Calculated properties

| crystal | symmetry | system | theory | result |
|---|---|---|---|---|
| TiNi3 | Fm-3m | - | v2-sregTM | reflectance at 589 nm 54.72 %; refractive index at 589 nm 3.994; extinction coefficient at 589 nm 3.216; refractive index at 193 nm 0.710; extinction coefficient at 193 nm 1.659 |
| TiO2(B) | C2/m | +0.5% uniaxial strain along [100] | PBEsol | energy relative to the unstrained cell 0.155 meV/atom; uniaxial stress, positive in tension 1.010 GPa |